* Bi2SbTe (R-3m): DFT-LDA (remark: doubtful: it relaxed to a cell whose proportions differ from the given one's by over 8%) heat of formation -0.03 eV per atom
* Ga3PdSc2 (P63/mmc): DFT-LDA calculated energy band gap 0.00 eV
* Pd3CoSi4 (Pm), gold substitutional on cobalt (Au_Co), site fraction 1/4: OFR2 (remark: doubtful: it includes the strain energy of another functional's geometry) energy of substitution 1.46 eV
* (100) NiCoIr2 surface (I-4m2), 3.6 Å thin film: HSEsol density of electronic states g(E) within roughly 0.2 eV on either side of the Fermi level 0.530 states/eV per atom, spin polarization around the Fermi energy -13.27 %, highest spin magnetic moment among all atomic sites 2.219 μB
* (10-10) Fe3CrSb4 surface (P-3m1), 6.8 Å thin film: TM magnetic moment 1.09 μB per atom
* Pt4HfSe10 (P-3m1), neutral platinum vacancy (V_Pt) (site 1 of 2), 45-atom supercell: HSE06+D3(BJ) density of electronic states g(E) within roughly 0.4 eV on either side of the Fermi level 0.103 states/eV per atom
* Ge5Si7 (P-4m2), neutral Ge interstitial, 48-atom cell, Ge-rich: r²SCAN formation enthalpy 4.38 eV
* Ni4Pd2Co (R3m): GGA-PBEsol calculated energy band gap 0.00 eV
* Zn7SSe6 (Imm2), neutral Zn vacancy (site 4 of 4), 28-atom cell, from the pure elements: rev-vdW-DF2 (remark: doubtful: it includes the strain energy of another functional's geometry) formation enthalpy 3.03 eV
* LaKGeS4 (P21): r²SCAN a-axis lattice constant 6.720 Å, cell parameter along the b axis 6.781 Å, lattice parameter c 8.723 Å
* ZnBeSe2 (Cm), neutral copper interstitial (Cu_i), 32-atom supercell: r²SCAN+D4 net spin magnetisation per cell 1 μB, highest spin magnetic moment among all atomic sites 0.141 μB
* AuK5I4 (I4/mmm): r²SCAN+D3(BJ)-ATM+SOC (remark: doubtful: it includes the strain energy of another functional's geometry) heat of formation -1.52 eV per atom
* HfCo2Si2 (I4/mmm), arsenic substitutional on cobalt (As_Co), site fraction 1/10: BEEF-vdW density of electronic states g(E) within roughly 0.4 eV on either side of the Fermi level 0.599 states/eV per atom
* (11-20) ordered Ga1.5Al0.5NP surface (R3m), 7.0 Å thin film: r²SCAN specific surface energy 0.57 J/m2
* K2HfTaO6 (Fm-3m), Rb substituting for K, 1 in 8: SG4 energy of substitution 0.31 eV
* (100) In3Ni7 surface (C2/m), 19.5 Å thin film: HSE workfunction 4.17 eV